First-principles data

[r²SCAN] Li7NiN2 (R-3m): cell volume per atom = 13.8 Å³/atom
[HSE] Ba2LaBiO6 (Fm-3m): cell volume per atom = 17.1 Å³/atom